Calculated properties

1. CoAl (P-6m2), (11-20) slab, 5.4 Å thick layer: DFT-PBEsol mean distance to the nearest neighbour 2.356 Å, distance between the film's outermost nuclei 4.296 Å, shortest distance between two atoms 2.337 Å